Calculations on Au3Pt (Pm-3m) (on the lattice of Ru3Pt) with PET-OMAD-S (machine-learned potential) yield a bulk modulus B of 486 GPa.
With Tersoff (force field), we obtain for GeSi (P-6m2) a stiffness matrix element C44 of 49.70 GPa, a νH of 0.235, a Vickers hardness (empirical model) of 8.383 GPa, a polycrystalline P-wave velocity of 6.384 km s⁻¹, a transverse elastic wave velocity in the polycrystal of 3.759 km s⁻¹ and a Debye temperature from elastic constants of 447.5 K.
Calculations on Ge3Sn2 (R-3m) with DFT (PBE) yield a DOS near EF (about ±0.2 eV) of 0.070 states/eV per atom.
With DFT (PBEsol), we obtain for cubic SZn (-1% biaxial strain in the (111) plane) an energy difference ΔE with respect to the unstrained lattice of 2.059 meV/atom and a mean in-plane stress (negative in compression) of -1.649 GPa.
Calculations on C7Ta6Zr (Immm) with r²SCAN+rVV10 yield a cell volume per atom of 11.3 Å3/atom.
With PET-OMAD-S (machine-learned potential), we obtain for face-centered cubic Cd a stiffness matrix element C11 of 88.28 GPa, a stiffness matrix element C12 of 46.18 GPa and a stiffness matrix element C44 of -4.99 GPa.
With SevenNet-l3i5+D3(BJ) (machine-learned potential), we obtain for MoSeTe (P-6m2) an enthalpy of formation of -0.48 eV/atom.
With DFT (PBE), we obtain for B6P (R-3m) (at 1.5 GPa) a minimum optical phonon frequency ω_min at the Γ point (imaginary modes negative) of 328.6 cm^-1.
Calculations on MoS4Se4W3 (Cm) (-1.6% biaxial strain in the (100) plane) with PBE+D3(BJ) yield a length of lattice vector a of 25.73 angstrom, a cell length b of 3.164 angstrom, a c of 5.469 angstrom, a density of 8.297 g/cm³, an avg. NN distance rNN of 2.436 angstrom and a min. S–1NN distance of 2.388 angstrom.
With PBE+D3(BJ), we obtain for BGaNP (P-6m2) (+2.4% biaxial strain in the (0001) plane, other dimensions held) an avg. NN distance rNN of 1.891 angstrom, a min. P–1NN distance of 1.891 angstrom and a longest center-to-vertex distance in the P coordination polyhedron of 1.891 angstrom.
With LAK, we obtain for Ti3Hf2C2N3 (I4/mmm) (+1.6% biaxial strain in the (001) plane) a cell volume per atom of 11.3 Å3/atom.
With MACE-MPA-0 (machine-learned potential), we obtain for Ag2Al2CuIr (P-4m2) a cell volume per atom of 18.2 Å3/atom.